Simulation summary

DFT-PBE gives V3MnCP2 [P-62m] a cell volume per atom of 12 Å3/atom.